According to r2SCAN, Y<sub>2</sub>Sc<sub>2</sub>C<sub>3</sub> (space group C2/m) has a calculated electronic band gap of 0.00 eV.

At the HSE06 level, Ni<sub>8</sub>GeSi<sub>2</sub> (space group Immm) shows a calculated electronic band gap of 0.00 eV.

According to HSE06, TlCaMnCl<sub>6</sub> (space group P-3) has a calculated electronic band gap of 1.59 eV.

Experimentally, P2O5 (amorphous) has an optical gap of 8.6 eV (UV absorption edge). At the HSE06 level, P<sub>2</sub>O<sub>5</sub> (space group P4<sub>1</sub>2<sub>1</sub>2) shows a calculated electronic band gap of 6.32 eV.

According to r2SCAN+rVV10, Ga<sub>2</sub>HfCl<sub>4</sub>F<sub>2</sub> (space group C2/m) has a calculated electronic band gap of 3.56 eV.

Measurements on Bi2Te3 (trigonal, R-3m) find a band gap of 0.13 eV. According to HSE06, Bi2Te3 (space group C2/m) has a calculated electronic band gap of 0.93 eV.

According to HSE06, Ca3Cd(CO3)4 (space group R32) has a calculated electronic band gap of 5.27 eV.

According to HSE06, Zr<sub>2</sub>S (space group Pnma) has a calculated electronic band gap of 0.00 eV.